{"compound": "tetragonal HfO2:Si (P42/nmc, Si at 6.25% of cations)", "system": "epitaxial constraint: polar phase (111), biaxial strain 0%, orientation of lowest energy for this phase, 1 SQS, Hf30Si2O64", "method": "r2SCAN+rVV10", "remark": "the tetragonal cell is distorted, and is tetragonal only on average", "ECN of Si": 4.0, "average length of bonds to Si [Å]": 1.671, "ECN of Hf": 6.4, "average length of bonds to Hf [Å]": 2.126, "ECN of O": 3.0, "average length of bonds to O [Å]": 2.069}
{"compound": "tetragonal ZrO2:Si (P42/nmc, Si at 6.25% of cations)", "system": "epitaxial constraint: polar phase (001), biaxial strain +2%, orientation of lowest energy for this phase, 1 SQS, Zr30Si2O64", "method": "r2SCAN+rVV10", "remark": "the tetragonal cell is distorted, and is tetragonal only on average", "ECN of Si": 4.0, "average length of bonds to Si [Å]": 1.673, "ECN of Zr": 6.1, "average length of bonds to Zr [Å]": 2.135, "ECN of O": 2.8, "average length of bonds to O [Å]": 2.077}
{"compound": "tetragonal Hf0.5Zr0.5O2:Si (P42/nmc, Si at 6.25% of cations)", "system": "epitaxial constraint: polar phase (111), biaxial strain -3%, orientation of lowest energy for this phase, 1 SQS, Hf15Zr15Si2O64", "method": "r2SCAN+rVV10", "remark": "the tetragonal cell is distorted, and is tetragonal only on average", "ECN of Si": 4.0, "average length of bonds to Si [Å]": 1.667, "ECN of Hf": 6.3, "average length of bonds to Hf [Å]": 2.111, "ECN of Zr": 6.7, "average length of bonds to Zr [Å]": 2.140}